compound & space group & system & method & result \\
\hline
mitrofanovite Pt3Te4 & R-3m & Ti substituting for Pt (next to 6 Te), 1 in 12 & DFT-r2SCAN & length of lattice vector a 3.994 Å; c-axis lattice parameter 38.06 Å; mean dopant-site bond length (CN = 6) 2.781 Å; ΔV/V (per-atom volumes) 2.215 % \\
Ti$_2$Ir$_6$B & P4/mmm & Pd dopant on an Ir site ($\mathrm{Pd_{Ir}}$) (13-fold site), 1 out of 24 & DFT-r2SCAN & length of lattice vector a 3.998 Å; c-axis lattice parameter 7.792 Å; average distance from the dopant site to its nearest neighbor 2.019 Å; ΔV/V (per-atom volumes) 0.194 % \\